Calculated properties

crystal & symmetry & case & theory & remark & ΔEB(O 1s) relative to the same site in the perfect lattice [eV] & O 1s core-level binding energy shift relative to the average over O sites in the perfect crystal [eV] \\
\hline
monoclinic InGaZnO4 & P2/m & aluminum–silicon defect pair (Al_Ga–Si_Ga), Ga and Zn ordered in rows, charge +1, atom: O with 1 Si at 1.63 Å and 2 Zn at 2.02 to 2.03 Å, 1.6 Å from the defect & HSE06 ΔSCF on r²SCAN geometries & such values missed their lab check & 0.91 & 0.97 \\